Relaxed structures from a DFT study of interstitial O near the interface of monoclinic HfO2(001) on amorphous SiO2

They can include metastable forms and reference structures, such as a clean host or a free molecule. Learned potentials proposed many of the starting structures, and made any amorphous part.

A periodic cell (Hf50O179Si39, charge +1, net moment 1 μB), relaxed in r2SCAN:
268
Lattice="11.4649 0 0 0.1224 11.5557 0 0 0 26.6217" pbc="T T T"
O 0.521 4.084 0.046
O 10.484 1.84 0.094
O 2.88 8.648 0.086
O 7.937 8.849 0.11
O 3.442 11.325 0.086
O 1.176 6.733 0.214
O 6.141 4.168 0.303
O 2.773 2.3 0.509
O 9.644 5.304 0.532
O 0.587 9.313 0.509
O 7.447 0.269 0.61
O 5.467 7.022 0.739
Hf 5.676 11.412 0.674
Hf 3.557 6.79 0.934
Hf 9.994 9.024 0.97
Hf 0.773 2.242 1.209
Hf 7.753 4.503 1.232
Hf 9.119 0.796 1.389
Hf 4.716 3.2 1.381
Hf 2.403 10.106 1.54
Hf 0.127 5.587 1.577
Hf 6.825 8 1.67
O 1.183 0.319 1.768
O 8.306 2.701 1.812
O 3.607 4.914 1.753
O 5.856 9.74 1.891
O 10.631 7.363 2.004
O 5.469 1.459 2.369
O 10.126 10.702 2.396
O 0.909 3.781 2.538
O 7.745 6.176 2.459
O 3.287 8.363 2.563
O 10.808 1.758 2.734
O 8.613 8.68 2.724
O 6.294 4.034 2.825
O 1.662 6.28 2.832
O 3.852 10.977 2.776
O 3.538 2.865 3.228
O 10.314 5.12 3.228
O 8.129 0.565 3.272
O 1.242 9.745 3.268
O 5.882 7.589 3.489
Hf 0.21 0.013 3.641
Hf 7.141 2.303 3.677
Hf 2.618 4.631 3.688
Hf 9.494 6.979 3.703
Hf 4.836 9.361 3.737
Hf 3.973 1.066 4.018
Hf 10.855 3.363 4.142
Hf 1.77 7.944 4.116
Hf 8.669 10.318 4.085
Hf 6.317 5.701 4.162
O 1.934 0.804 4.401
O 8.854 3.027 4.528
O 4.319 5.402 4.478
O 6.657 10.035 4.465
O 11.225 7.563 4.57
O 5.862 1.329 5.039
O 10.545 10.562 5.041
O 1.302 3.648 5.096
O 8.216 5.94 5.114
O 3.647 8.258 5.155
O 11.145 1.48 5.333
O 4.375 10.735 5.348
O 6.601 3.797 5.393
O 2.061 6.09 5.421
O 8.948 8.401 5.378
O 3.594 2.064 5.904
O 10.494 4.412 5.949
O 1.364 8.986 5.916
O 8.279 11.345 5.914
O 5.954 6.618 6.049
Hf 1.59 1.754 6.267
Hf 8.482 4.069 6.342
Hf 10.854 8.636 6.332
Hf 6.285 10.98 6.286
Hf 3.928 6.373 6.366
Hf 9.906 0.432 6.7
Hf 5.317 2.765 6.707
Hf 3.111 9.662 6.726
Hf 0.768 5.081 6.769
Hf 7.695 7.366 6.774
O 2.14 11.456 7.025
O 4.368 4.553 7.141
O 6.732 9.154 7.118
O 9.021 2.279 7.197
O 11.322 6.878 7.252
O 10.878 10.296 7.63
O 6.225 1.071 7.665
O 1.644 3.378 7.707
O 8.569 5.679 7.762
O 4.004 7.972 7.769
O 0.103 1.307 7.938
O 4.785 10.537 7.935
O 7.023 3.64 8.001
O 2.439 5.938 8.049
O 9.347 8.207 8.045
O 8.799 0.077 8.512
O 4.279 2.45 8.541
O 1.997 9.304 8.501
O 11.115 4.714 8.611
O 6.657 7.054 8.683
Hf 1.102 11.124 8.845
Hf 7.913 1.878 8.914
Hf 5.67 8.831 8.943
Hf 3.328 4.232 8.967
Hf 10.215 6.527 9.054
Hf 4.713 0.615 9.271
Hf 0.168 2.919 9.346
Hf 9.359 9.841 9.35
Hf 7.098 5.227 9.415
Hf 2.507 7.566 9.437
O 2.723 0.256 9.656
O 7.382 9.534 9.774
O 5.097 4.916 9.865
O 9.663 2.253 10.034
O 0.517 7.111 9.954
O 11.225 10.217 10.188
O 6.584 0.862 10.265
O 2.013 3.216 10.285
O 8.964 5.378 10.372
O 4.413 7.769 10.393
O 0.524 1.064 10.481
O 7.352 3.316 10.532
O 5.132 10.256 10.536
O 2.829 5.632 10.643
O 9.691 7.943 10.758
O 4.312 1.642 11.062
O 2.08 8.865 11.103
O 11.235 3.89 11.24
O 8.941 10.965 11.152
Hf 2.344 1.223 11.51
O 6.72 6.16 11.535
Hf 10.531 0.279 11.622
Hf 9.196 3.678 11.603
Hf 4.712 5.941 11.633
Hf 7.029 10.488 11.636
Hf 0.122 8.239 11.671
Hf 6.115 2.239 11.792
Hf 3.837 9.476 11.899
Hf 1.541 4.607 12.011
O 2.965 11.14 12.34
Hf 8.386 7.075 12.431
O 4.989 3.907 12.474
O 7.513 8.812 12.45
O 1.457 6.912 12.584
O 11.022 9.995 12.661
O 9.603 1.727 12.837
O 2.519 2.909 12.835
O 7.181 0.706 12.883
O 3.994 7.72 13.008
O 0.575 0.579 13.087
O 7.575 3.124 13.068
O 9.358 5.006 13.084
O 5.374 10.551 13.137
O 10.493 7.151 13.211
O 3.269 5.39 13.282
Si 3.965 3.182 13.549
O 4.783 1.681 13.575
O 0.468 4.82 13.635
Si 2.711 6.885 13.608
Si 8.198 1.75 13.673
Si 0.381 10.756 13.867
Si 10.595 5.634 13.953
Si 4.933 0.143 14.239
O 1.58 9.707 14.218
O 8.063 6.919 14.399
O 10.721 10.878 15.022
O 3.686 11.363 15.013
O 3.85 3.532 15.079
O 2.322 7.379 15.108
O 8.134 1.661 15.285
O 6.009 0.267 15.428
O 10.429 5.415 15.549
Si 1.639 8.775 15.571
O 8.973 9.019 15.705
Si 8.194 7.588 15.847
O 1.477 1.681 15.931
O 1.289 0.364 16.128
O 0.115 8.645 16.054
Si 10.35 9.726 16.107
Si 6.822 1.392 16.256
O 5.975 2.774 16.435
O 6.724 7.81 16.447
Si 2.921 11.183 16.399
Si 4.585 3.624 16.506
O 2.525 9.63 16.635
O 4.755 5.208 16.758
O 8.955 6.765 17.045
Si 10.248 5.801 17.114
O 10.278 10.401 17.543
O 3.501 0.357 17.631
O 3.562 3.023 17.591
O 0.113 6.573 17.615
O 7.162 0.788 17.711
O 4.542 7.745 17.701
Si 6.068 8.317 17.82
Si 4.184 6.172 17.939
O 6.341 9.899 17.871
O 2.601 6.008 18.111
O 10.062 4.614 18.24
Si 3.133 1.735 18.448
Si 7.03 11.086 18.733
O 1.558 1.7 18.776
Si 1.197 6.39 18.794
Si 10.081 10.627 19.122
O 6.648 7.697 19.212
O 4.971 5.66 19.254
O 8.478 10.723 19.385
O 10.768 0.403 19.52
O 1.356 7.761 19.614
Si 10.743 4.382 19.731
O 4.034 1.766 19.767
O 0.671 5.213 19.764
Si 0.43 1.481 19.929
O 10.758 9.402 19.94
O 5.944 11.362 19.89
O 11.08 2.852 20.074
Si 6.14 6.42 20.067
O 7.383 5.44 20.33
Si 0.746 8.941 20.509
O 1.832 10.158 20.479
Si 4.858 0.78 20.74
O 9.804 4.886 20.949
O 1.221 1.018 21.284
O 5.464 6.806 21.496
O 5.905 1.678 21.564
Si 8.334 5.021 21.571
Si 2.227 11.241 21.637
O 3.833 11.543 21.601
O 5.238 4.168 21.988
O 0.57 8.477 22.053
O 7.775 3.598 22.174
Si 6.28 2.994 22.4
Si 5.034 5.673 22.57
O 8.287 6.2 22.708
O 3.537 5.801 23.096
O 1.742 10.591 23.062
Si 0.756 9.319 23.421
O 6.079 2.493 23.937
O 5.992 5.807 23.869
Si 7.376 6.597 24.007
O 10.783 9.801 23.958
O 10.123 0.692 24.319
O 7.088 8.159 24.266
O 11.221 2.985 24.405
O 1.695 4.678 24.36
O 8.278 10.399 24.49
O 3.537 1.429 24.585
Si 3.207 5.169 24.559
O 1.333 8.373 24.596
O 10.694 5.502 24.753
Si 9.806 10.757 24.796
Si 4.809 2.435 24.91
O 4.126 3.887 24.955
Si 0.316 4.357 25.056
Si 11.082 1.609 25.193
O 8.128 6.025 25.332
Si 7.265 9.412 25.292
O 1.121 1.074 25.661
O 3.444 6.23 25.698
O 5.936 10.203 25.716
Si 9.677 6.217 25.779
Si 2.754 1.096 25.969
O 10.136 7.726 26.006
Si 1.379 8.212 26.195
O 5.21 1.83 26.382
O 9.969 10.768 26.418

A periodic cell (Hf50O179Si39, charge -1, net moment 1 μB), relaxed in r2SCAN:
268
Lattice="11.4649 0 0 0.1224 11.5557 0 0 0 26.6217" pbc="T T T"
O 10.488 1.843 0.114
O 0.523 4.093 0.065
O 2.87 8.657 0.11
O 7.924 8.848 0.125
O 3.442 11.332 0.099
O 1.161 6.743 0.216
O 6.137 4.179 0.306
O 2.764 2.307 0.517
O 9.633 5.307 0.542
O 0.575 9.321 0.531
O 7.443 0.256 0.636
Hf 5.666 11.418 0.71
O 5.441 7.023 0.773
Hf 3.531 6.792 0.976
Hf 9.98 9.029 0.996
Hf 0.769 2.243 1.241
Hf 7.743 4.504 1.252
Hf 9.112 0.799 1.42
Hf 4.716 3.206 1.403
Hf 0.122 5.595 1.603
Hf 2.396 10.111 1.572
Hf 6.807 8 1.699
O 1.182 0.327 1.787
O 8.294 2.697 1.806
O 3.595 4.907 1.756
O 5.837 9.739 1.897
O 10.616 7.365 2.009
O 5.46 1.454 2.367
O 10.119 10.699 2.409
O 7.734 6.176 2.471
O 0.901 3.782 2.557
O 3.279 8.364 2.582
O 8.601 8.681 2.735
O 10.801 1.756 2.752
O 6.279 4.03 2.826
O 1.67 6.285 2.829
O 3.848 10.979 2.789
O 3.534 2.867 3.242
O 10.323 5.132 3.245
O 8.136 0.574 3.3
O 1.239 9.751 3.288
O 5.878 7.596 3.513
Hf 0.201 0.017 3.678
Hf 7.13 2.308 3.703
Hf 2.604 4.631 3.72
Hf 9.482 6.985 3.73
Hf 4.822 9.365 3.772
Hf 3.958 1.067 4.05
Hf 8.653 10.313 4.12
Hf 10.848 3.365 4.176
Hf 6.305 5.698 4.191
Hf 1.763 7.944 4.154
O 1.923 0.796 4.422
O 8.84 3.063 4.496
O 4.308 5.404 4.479
O 6.638 10.052 4.458
O 11.215 7.574 4.569
O 5.852 1.329 5.037
O 1.302 3.65 5.114
O 8.21 5.942 5.122
O 10.539 10.566 5.061
O 3.637 8.265 5.175
O 11.139 1.484 5.353
O 6.586 3.793 5.387
O 2.053 6.093 5.424
O 8.937 8.4 5.382
O 4.357 10.742 5.363
O 3.579 2.052 5.917
O 1.348 8.983 5.937
O 8.266 11.292 5.946
O 10.484 4.386 5.971
O 5.943 6.59 6.065
Hf 1.576 1.741 6.32
Hf 6.261 10.968 6.32
Hf 8.462 4.064 6.362
Hf 3.912 6.364 6.4
Hf 10.836 8.626 6.366
Hf 9.892 0.425 6.736
Hf 5.304 2.759 6.733
Hf 0.76 5.068 6.811
Hf 7.688 7.353 6.809
Hf 3.086 9.671 6.779
O 8.931 2.232 7.102
O 4.348 4.539 7.146
O 6.686 9.123 7.092
O 2.118 11.458 7.067
O 11.307 6.865 7.233
O 6.188 1.055 7.651
O 1.639 3.352 7.728
O 10.87 10.275 7.671
O 8.563 5.654 7.771
O 3.985 7.961 7.779
O 0.077 1.293 7.975
O 6.996 3.635 7.994
O 9.338 8.193 8.04
O 4.764 10.526 7.951
O 2.434 5.918 8.053
O 8.826 0.1 8.533
O 1.992 9.313 8.535
O 4.261 2.439 8.552
O 11.149 4.721 8.62
O 6.651 7.041 8.687
Hf 7.895 1.888 8.912
Hf 1.049 11.126 8.937
Hf 3.304 4.212 9.002
Hf 5.654 8.814 8.96
Hf 10.219 6.52 9.094
Hf 4.681 0.614 9.317
Hf 0.138 2.907 9.412
Hf 9.386 9.838 9.38
Hf 7.091 5.215 9.454
Hf 2.488 7.561 9.475
O 2.675 0.258 9.693
O 7.381 9.546 9.702
O 9.606 2.522 9.809
O 5.074 4.893 9.871
O 0.526 7.097 9.925
O 6.577 0.861 10.227
O 2.021 3.172 10.327
O 11.254 10.115 10.256
O 8.936 5.451 10.407
O 4.433 7.73 10.402
O 7.314 3.322 10.539
O 5.125 10.234 10.529
O 0.407 0.999 10.607
O 2.811 5.609 10.661
O 9.689 7.941 10.743
O 4.3 1.603 11.1
O 2.122 8.815 11.129
O 8.959 10.936 11.117
O 11.245 3.939 11.241
O 6.694 6.093 11.534
Hf 2.281 1.199 11.562
Hf 9.179 3.602 11.63
Hf 7.046 10.443 11.607
Hf 4.697 5.907 11.656
Hf 0.123 8.238 11.735
Hf 6.153 2.205 11.818
Hf 3.86 9.46 11.928
Hf 10.688 11.494 11.981
Hf 1.538 4.585 12.055
O 7.485 8.72 12.339
Hf 8.413 7.008 12.36
O 3.011 11.127 12.374
O 5.006 3.839 12.531
O 9.738 1.857 12.618
O 1.461 6.883 12.638
O 7.145 0.65 12.788
O 11.132 9.783 12.798
O 2.524 2.88 12.868
O 7.661 2.932 13.045
O 4.024 7.694 13.015
O 9.297 4.953 13.099
O 5.454 10.466 13.113
O 0.708 0.659 13.217
O 10.473 7.05 13.175
O 3.285 5.382 13.302
Si 8.404 1.488 13.621
O 4.746 1.557 13.639
Si 3.987 3.063 13.564
Si 2.736 6.877 13.627
O 0.442 4.755 13.671
O 9.187 11.412 13.715
Si 10.554 5.563 13.94
Si 5.083 0.025 14.265
O 1.711 9.83 14.334
O 8.069 6.934 14.359
Si 0.942 11.294 14.525
O 3.858 3.494 15.075
O 2.382 7.4 15.125
O 4.056 10.956 15.188
O 10.946 11.023 15.222
O 8.253 1.788 15.266
O 6.233 0.278 15.356
O 10.377 5.359 15.545
Si 1.681 8.791 15.589
O 9.034 9.082 15.552
O 1.675 0.453 15.728
Si 8.247 7.665 15.762
O 0.128 8.593 15.966
Si 10.416 9.723 16.044
Si 6.962 1.446 16.193
O 6.007 2.764 16.428
O 6.793 7.894 16.416
Si 2.993 11.112 16.372
Si 4.612 3.593 16.484
O 4.764 5.18 16.755
O 2.467 9.609 16.768
O 9.021 6.883 16.995
Si 10.241 5.831 17.078
O 3.556 2.995 17.547
O 3.477 0.33 17.648
O 0.154 6.53 17.564
O 10.252 10.196 17.567
O 7.234 0.826 17.678
O 4.591 7.734 17.651
Si 6.1 8.351 17.78
Si 4.213 6.172 17.914
O 6.324 9.94 17.867
O 2.635 6.026 18.144
O 10.004 4.676 18.242
Si 3.102 1.72 18.404
O 1.517 1.726 18.699
Si 7.039 11.139 18.689
Si 1.198 6.369 18.773
Si 10.059 10.581 19.102
O 5.002 5.678 19.239
O 6.662 7.73 19.191
O 10.759 0.378 19.413
O 8.463 10.735 19.38
O 1.285 7.73 19.624
Si 10.715 4.381 19.701
O 0.664 5.177 19.73
Si 0.395 1.471 19.842
O 3.963 1.795 19.756
O 5.947 11.447 19.844
O 11.021 2.833 20.007
O 10.72 9.419 20.026
Si 6.152 6.459 20.05
O 7.397 5.485 20.333
Si 0.718 8.923 20.524
O 1.823 10.121 20.467
Si 4.824 0.815 20.699
O 9.805 4.871 20.954
O 1.187 1.001 21.201
O 5.461 6.837 21.481
O 5.847 1.717 21.555
Si 8.334 5.036 21.57
Si 2.204 11.241 21.591
O 3.811 11.547 21.557
O 5.214 4.205 21.985
O 0.582 8.465 22.078
O 7.746 3.619 22.164
Si 6.246 3.021 22.393
Si 5.027 5.712 22.564
O 8.299 6.212 22.712
O 1.72 10.619 23.033
O 3.537 5.846 23.113
Si 0.753 9.34 23.426
O 6.06 2.514 23.93
O 5.997 5.833 23.855
Si 7.384 6.615 24.009
O 10.775 9.82 23.953
O 10.117 0.706 24.339
O 7.093 8.175 24.273
O 11.238 2.989 24.427
O 1.694 4.706 24.371
O 8.274 10.41 24.506
O 3.527 1.445 24.598
Si 3.206 5.199 24.573
O 1.336 8.418 24.616
O 10.69 5.503 24.769
Si 9.802 10.767 24.812
Si 4.8 2.452 24.92
O 4.122 3.907 24.944
Si 0.322 4.368 25.079
Si 11.087 1.613 25.216
O 8.129 6.032 25.33
Si 7.259 9.425 25.314
O 1.12 1.059 25.666
O 3.441 6.248 25.72
O 5.93 10.217 25.727
Si 9.674 6.224 25.794
Si 2.751 1.1 25.985
O 10.126 7.736 26.01
Si 1.371 8.229 26.215
O 5.208 1.846 26.386
O 9.968 10.769 26.428

A periodic cell (Hf50O179Si39, charge -2), relaxed in r2SCAN:
268
Lattice="11.4649 0 0 0.1224 11.5557 0 0 0 26.6217" pbc="T T T"
O 10.501 1.836 0.134
O 0.523 4.085 0.08
O 2.88 8.645 0.124
O 7.935 8.827 0.126
O 3.461 11.329 0.103
O 1.157 6.738 0.211
O 6.198 4.174 0.32
O 2.79 2.305 0.531
O 9.634 5.318 0.514
O 0.59 9.322 0.543
O 7.461 0.247 0.657
Hf 5.684 11.411 0.743
O 5.44 7.02 0.809
Hf 3.528 6.784 1.025
Hf 9.999 9.021 1.012
Hf 0.792 2.237 1.254
Hf 7.793 4.488 1.282
Hf 9.135 0.783 1.444
Hf 4.769 3.201 1.414
Hf 0.143 5.591 1.609
Hf 2.428 10.11 1.586
Hf 6.833 7.981 1.712
O 1.21 0.32 1.787
O 8.335 2.681 1.827
O 3.637 4.883 1.759
O 5.886 9.732 1.916
O 10.638 7.355 2.009
O 5.504 1.446 2.377
O 10.155 10.688 2.423
O 7.769 6.169 2.483
O 0.941 3.78 2.561
O 3.32 8.371 2.594
O 8.631 8.674 2.746
O 10.835 1.751 2.759
O 6.322 4.018 2.843
O 1.73 6.288 2.794
O 3.898 10.981 2.787
O 10.353 5.124 3.241
O 8.173 0.564 3.325
O 3.598 2.866 3.264
O 1.282 9.754 3.3
O 5.927 7.595 3.534
Hf 0.238 0.017 3.692
Hf 7.177 2.304 3.734
Hf 2.653 4.626 3.721
Hf 9.519 6.984 3.752
Hf 4.873 9.365 3.789
Hf 4.009 1.062 4.073
Hf 8.696 10.301 4.148
Hf 10.893 3.358 4.189
Hf 6.357 5.691 4.212
Hf 1.807 7.941 4.166
O 1.972 0.81 4.403
O 8.887 3.059 4.505
O 4.356 5.415 4.465
O 6.685 10.042 4.486
O 11.26 7.574 4.564
O 5.913 1.321 5.069
O 1.354 3.645 5.104
O 8.263 5.938 5.128
O 10.586 10.563 5.066
O 3.69 8.261 5.176
O 11.181 1.477 5.347
O 6.639 3.789 5.405
O 2.101 6.092 5.397
O 8.988 8.4 5.397
O 4.413 10.739 5.376
O 3.64 2.023 5.944
O 1.406 8.96 5.944
O 10.536 4.375 5.975
O 8.318 11.269 5.979
O 5.996 6.586 6.078
Hf 1.627 1.739 6.315
Hf 8.514 4.051 6.387
Hf 3.964 6.364 6.398
Hf 10.886 8.635 6.386
Hf 6.314 10.955 6.361
Hf 9.94 0.421 6.765
Hf 5.37 2.743 6.771
Hf 0.819 5.074 6.808
Hf 7.732 7.36 6.844
Hf 3.15 9.659 6.787
O 2.151 11.436 7.015
O 8.96 2.209 7.106
O 4.397 4.519 7.105
O 6.748 9.133 7.134
O 11.361 6.871 7.229
O 6.267 1.025 7.716
O 1.7 3.349 7.699
O 10.934 10.279 7.661
O 8.615 5.652 7.765
O 4.049 7.952 7.771
O 0.138 1.299 7.943
O 7.062 3.621 8.017
O 2.493 5.909 8.016
O 4.818 10.521 7.99
O 9.391 8.199 8.069
O 2.071 9.328 8.532
O 8.906 0.104 8.601
O 4.387 2.456 8.596
O 11.227 4.739 8.604
O 6.739 7.07 8.71
Hf 1.145 11.14 8.905
Hf 7.946 1.887 8.971
Hf 3.404 4.227 8.992
Hf 5.7 8.834 9.04
Hf 10.283 6.524 9.112
Hf 4.789 0.599 9.383
Hf 0.21 2.919 9.365
Hf 7.176 5.221 9.466
Hf 2.56 7.543 9.463
Hf 9.406 9.823 9.451
O 2.763 0.397 9.581
O 9.674 2.585 9.729
O 5.163 4.936 9.801
O 7.401 9.588 9.791
O 0.579 7.064 9.942
O 11.332 10.144 10.208
O 2.088 3.217 10.272
O 6.691 0.855 10.37
O 9.037 5.421 10.379
O 4.483 7.747 10.373
O 0.509 1.034 10.539
O 7.381 3.32 10.605
O 2.912 5.617 10.627
O 5.133 10.256 10.642
O 9.75 7.951 10.779
O 4.407 1.6 11.149
O 2.165 8.74 11.068
O 11.308 3.878 11.229
O 9.039 10.802 11.251
Hf 2.391 1.321 11.486
O 6.797 6.159 11.467
Hf 9.268 3.553 11.619
Hf 4.787 5.948 11.628
Hf 7.081 10.519 11.746
Hf 0.224 8.215 11.788
Hf 10.863 11.491 11.848
Hf 6.264 2.198 11.994
Hf 1.559 4.641 12.03
Hf 3.759 9.477 12.068
O 2.729 11.116 12.149
O 9.521 1.616 12.35
Hf 8.45 7.049 12.374
O 5.152 3.991 12.478
O 7.486 8.774 12.46
O 1.555 6.729 12.587
O 2.601 2.981 12.799
O 11.207 9.797 12.76
O 7.325 0.642 13.038
O 9.37 5.001 13.028
O 4.217 7.531 12.952
O 7.778 3.068 13.174
O 10.542 7.08 13.221
O 5.217 10.708 13.222
O 0.453 0.824 13.292
O 3.355 5.311 13.323
Si 3.975 3.5 13.541
O 4.889 1.895 13.636
Si 2.801 6.966 13.643
O 0.459 4.707 13.666
O 2.307 8.886 13.671
Si 8.505 1.737 13.864
Si 10.605 5.567 13.927
Si 4.728 0.355 14.259
O 7.997 6.868 14.341
O 3.17 0.298 14.689
Si 11.181 0.829 14.731
O 9.996 1.928 14.713
O 10.437 11.012 15.016
O 3.757 3.554 15.118
Si 1.78 8.71 15.2
O 2.419 7.163 15.259
O 7.738 1.658 15.354
O 10.401 5.412 15.533
O 0.19 8.677 15.501
O 5.559 0.308 15.641
O 9.013 8.907 15.648
Si 8.117 7.553 15.771
O 0.883 0.79 15.886
Si 10.411 9.659 15.885
Si 2.418 11.54 15.996
O 2.314 9.92 16.145
Si 6.528 1.409 16.337
O 6.654 7.894 16.37
Si 4.407 3.685 16.565
O 5.754 2.811 16.67
O 4.638 5.267 16.794
O 8.754 6.653 16.994
Si 10.104 5.78 17.064
O 3.061 0.508 17.316
O 10.494 10.063 17.463
O 3.29 3.167 17.614
O 4.407 7.808 17.618
O 11.335 6.67 17.66
Si 5.944 8.348 17.729
O 6.958 0.815 17.792
Si 3.999 6.257 17.897
O 6.161 9.927 17.86
O 2.417 6.081 18.04
O 9.957 4.547 18.152
Si 2.927 1.766 18.311
Si 6.948 11.05 18.709
O 1.407 1.824 18.82
Si 1.018 6.385 18.757
Si 10.076 10.5 18.95
O 6.508 7.71 19.132
O 8.46 10.603 19.138
O 10.685 0.341 19.321
O 4.715 5.792 19.284
O 3.991 1.561 19.494
Si 10.601 4.323 19.646
O 0.549 5.123 19.664
O 1.215 7.678 19.69
Si 0.253 1.449 19.872
Si 5.97 6.477 20.024
O 10.671 9.396 19.992
O 5.989 11.276 20.008
O 10.843 2.788 20.073
O 7.196 5.46 20.263
Si 0.648 8.904 20.54
O 1.764 10.093 20.471
Si 4.776 0.743 20.627
O 9.655 4.912 20.826
O 1.022 0.942 21.233
O 5.705 1.781 21.436
O 3.591 0.033 21.522
Si 8.196 5.05 21.467
O 5.387 6.876 21.498
Si 2.121 11.23 21.584
O 5.127 4.243 22.003
O 7.65 3.625 22.082
O 0.503 8.469 22.098
Si 6.151 3.029 22.33
Si 4.979 5.752 22.59
O 8.208 6.233 22.604
O 1.695 10.601 23.04
O 3.503 5.886 23.172
Si 0.727 9.331 23.446
O 6.021 2.465 23.854
O 5.979 5.865 23.858
Si 7.379 6.636 23.957
O 10.759 9.812 23.991
O 7.1 8.194 24.255
O 10.124 0.703 24.359
O 11.216 2.991 24.446
O 1.728 4.63 24.403
O 8.267 10.427 24.532
O 3.526 1.448 24.607
Si 3.219 5.183 24.616
O 1.339 8.414 24.625
O 10.746 5.525 24.765
Si 9.796 10.772 24.841
Si 4.813 2.437 24.912
O 4.173 3.91 24.951
Si 0.334 4.357 25.094
Si 11.091 1.613 25.236
O 8.18 6.043 25.233
Si 7.261 9.421 25.327
O 1.131 1.07 25.677
O 3.437 6.219 25.773
Si 9.697 6.238 25.768
O 5.933 10.207 25.752
Si 2.764 1.1 26.001
O 10.143 7.748 26.008
Si 1.38 8.226 26.226
O 5.242 1.843 26.376
O 9.972 10.771 26.453
